{"compound": "In₂ZrN₂", "space_group": "P-3m1", "method": "DFT-r2SCAN", "energy of formation [eV per atom]": -0.67}